Computed values

Within r²SCAN, Tl6SiGeF14 in Cmmm is found to have a conduction-band effective mass of 0.49 mₑ.

Within PET-OMat-S (machine-learned potential), Tl2InBiF6 in Fm-3m is found to have a cell volume per atom of 22.7 Å^3/atom.

Re2Ta2S7Se in No. 156 was studied in DFT-LDA, where its computed band gap E_g equals 0.00 eV.

Within GGA-PBEsol, Al3PAs2 in No. 36 (-1.5% uniaxial strain parallel to [010]) is found to have a harmonic mean of the directional hole effective masses of 0.334 mₑ, a strain energy per atom of 1.712 meV atom⁻¹ and a tension-positive uniaxial stress of -1.654 GPa.

PbSnSSe in Pmm2 (+1.2% shear strain between [100] and [010]) was studied in GGA-PBE, where its strain energy per atom equals 0.213 meV atom⁻¹ and its shear stress τ equals 0.201 GPa.

Within r²SCAN, Ta3Ge4Si2 in No. 21 (-2% uniaxial strain parallel to [001]) is found to have a unit-cell parameter a of 4.929 Å, a unit cell dimension b of 8.538 Å, a c-axis lattice parameter of 6.547 Å, a ρ of 10.72 g/cm3, a mean NN distance of 2.568 Å and a shortest center-to-vertex distance in the Ta coordination polyhedron of 2.589 Å.

Within PET-OMat-S (machine-learned potential), BaPbO2S in P4/mmm (at 4.5 GPa) is found to have a cell volume per atom of 19.5 Å^3/atom.

Within GGA-PBEsol, TiGeSi in No. 43 (-0.8% (001) biaxial strain) is found to have a longest Ge bond length in the first coordination shell of 2.807 Å and a strain along the (001) plane normal of 0.179 %.

Within GGA-PBE, Ni8Ta6Be15 in No. 225 is found to have a computed band gap on the k-point mesh, which may exceed the true gap (0 if below 0.1 eV) of 0.00 eV.

Within GGA-PBEsol, a sheet of WMoO6 (remark: without LO-TO splitting) is found to have a highest phonon wavenumber at q = 0 (without LO–TO splitting) of 1046 cm⁻¹.

Within GGA-PBE, DyBaSrSbO6 in No. 216 is found to have a formation energy per atom of -2.62 eV per atom.

Within rVV10, Sn5Ge3O8 in No. 44 (+2.25% (001) biaxial strain) is found to have a strain energy per atom of 8.607 meV atom⁻¹ and an avg. in-plane stress (+ = tension) of 3.399 GPa.

SnZrPb2O6 in No. 38 was studied in DFT-LDA, where its computed minimum vertical band gap equals 2.276 eV.

Within PET-OMat-S+D3(BJ) (machine-learned potential), Mg2AsCl in No. 160 is found to have a G_Hill of 8.92 GPa, a polycrystalline Young's modulus (Hill) of 24.33 GPa, a c11 of 73.32 GPa, a c12 of 43.69 GPa, a c13 of 16.49 GPa and a c33 of 25.03 GPa.

LiAgB2C2 in P-3m1 was studied in GGA-PBE, where its formation energy per atom equals -0.01 eV per atom.

Within r²SCAN, VFeCuO4 in No. 20 is found to have a largest local spin magnetic moment μ_spin of 3.610 μ_B.